Q: What does GGA-PBEsol give for MoV2 in Fd-3m (on the lattice of TaV2)?
A: The mean distance to the nearest neighbour is 2.636 Å and the mean distance from the Mo site to its 16 nearest neighbours is 2.955 Å.

Q: What does optB88-vdW give for Li2CuAs in P63/mmc?
A: The density of states within about 0.2 eV of the Fermi level is 0.073 states/eV per atom.

Task: estimate the r²SCAN result for AgCuAl₂ in No. 156 (remark: without LO-TO splitting).
Answer: highest zone-center phonon 342 cm⁻¹

Q: What does r²SCAN give for Ru₂IrNi in No. 156 (remark: without LO-TO splitting)?
A: The highest zone-center phonon is 268 cm⁻¹.